Simulation summary

Task: estimate the r2SCAN-L result for a neutral Ca interstitial in SrCa2Zn2Si2 (R-3m) (28-atom cell, from the pure elements) (remark: doubtful: it includes the strain energy of another functional's geometry).
Answer: E$_{f}$ 1.6 eV

Q: What does PBEsol give for neutral Sc on the Rh site (next to 7 Ga, 6 Rh and 1 Sc) in ScRh$_{6}$Ga$_{5}$ (C2/m, #12) (vs. pure elements, 36 atoms/cell)?
A: The E$_{f}$ is 1.0 eV.

Task: estimate the LDA result for the neutral Na vacancy (site 3 of 4) in Na$_{4}$MgSi$_{2}$Se$_{6}$ (C2, #5) (vs. pure elements, 26 atoms/cell) (remark: doubtful: it includes the strain energy of another functional's geometry).
Answer: E$_{f}$ 3.1 eV

Task: estimate the vdW-DF-cx result for the neutral Si vacancy (site 1 of 5) in SiSn (Imm2, #44) (supercell of 30 atoms, under tin-rich conditions) (remark: doubtful: it includes the strain energy of another functional's geometry).
Answer: E$_{f}$ 1.7 eV

Task: estimate the PBEsol result for a neutral Te interstitial in CdZnTe2 (R3m) (under -3% of biaxial strain in the (0001) plane ({111} on the underlying cubic axes), 28-atom cell, from the pure elements).
Answer: E$_{f}$ 2.1 eV

Task: estimate the PBEsol result for neutral Na on the Tl site in Na$_{2}$LiTlCl$_{6}$ (R3, #146) (vs. pure elements, 40 atoms/cell).
Answer: E$_{f}$ 1.5 eV

Task: estimate the HSE06 result for Vac_{Ge}^0 in ZnCu2GeS2Se2 (Fmm2, #42) (32-atom host supercell, chemical potentials taken from the elemental phases) (remark: doubtful: it includes the strain energy of another functional's geometry).
Answer: E$_{f}$ 4.6 eV

Q: What does HSE06 give for neutral Hf on the Sn site (site 1 of 2) in HfZrSn$_{2}$S$_{8}$ (I$\bar{4}$m2, #119) (vs. pure elements, 24 atoms/cell)?
A: The E$_{f}$ is -2.8 eV.

Q: What does PET-MAD-S 1.6 (machine-learned potential) give for the neutral Ga vacancy (next to 3 P) in Ga$_{4}$NP$_{2}$Sb (P3m1, #156) (vs. pure elements, 32 atoms/cell)?
A: The E$_{f}$ is 1.1 eV.

Task: estimate the AM05 result for a neutral Te vacancy (site 5 of 5) in Zn8Se3Te5 (Cm) (32-atom cell, from the pure elements) (remark: doubtful: it includes the strain energy of another functional's geometry).
Answer: E$_{f}$ 3.0 eV

Q: What does MS2 give for neutral Ca on the Pd site in CaPd$_{2}$O$_{4}$ (I4$_{1}$/a, #88) (vs. pure elements, 28 atoms/cell) (remark: doubtful: it includes the strain energy of another functional's geometry)?
A: The E$_{f}$ is -2.6 eV.

Q: What does r2SCAN-L give for a neutral Pd self-interstitial in Pt$_{4}$PdS$_{8}$ (R$\bar{3}$m, #166) (vs. pure elements, 26 atoms/cell) (remark: doubtful: it includes the strain energy of another functional's geometry)?
A: The E$_{f}$ is 0.3 eV.

Q: What does PET-OMAD-S (machine-learned potential) give for the neutral Nb vacancy (site 2 of 4) in Nb$_{7}$Mo (P4/mmm, #123) (supercell of 32 atoms, under niobium-rich conditions)?
A: The E$_{f}$ is 2.7 eV.

Q: What does r²SCAN give for neutral As on the Nb site (site 3 of 5) in TaNb$_{7}$AsP$_{7}$ (P2, #3) (vs. pure elements, 32 atoms/cell)?
A: The E$_{f}$ is 4.6 eV.

Q: What does PET-OMat-S+D3(BJ) (machine-learned potential) give for neutral K on the Rb site in RbKMgH$_{4}$ (I4mm, #107) (vs. pure elements, 63 atoms/cell)?
A: The E$_{f}$ is -0.1 eV.

Task: estimate the HSE06 result for a neutral Ga vacancy (site 2 of 3) in Ga3Al5P7As (R3m) (48-atom cell, from the pure elements) (remark: doubtful: it includes the strain energy of another functional's geometry).
Answer: E$_{f}$ 5.7 eV